First-principles data

[rev-vdW-DF2] bimolecular surface reaction of RhCl3 and AlH2 adsorbates to AlH2Cl and RhCl2 adsorbates on the (111) face of rhodium (remark: this method missed its lab check; a bond is so stretched that an adsorbate may be little more than its pieces; only an estimate, as no saddle converged): activation barrier from the separately adsorbed reactants = 0.10 eV
[optB88-vdW//rev-vdW-DF2] surface reaction CH(ads) + O(ads) → OH(ads) + C(ads) on W(110) (remark: the same calculation in rev-vdW-DF2 missed its lab check): activation barrier from the separately adsorbed reactants = 2.33 eV